Simulation summary

Task: estimate the PBEsol result for LiRuPb2O6 in No. 87.
Answer: energy of formation -1.23 eV/atom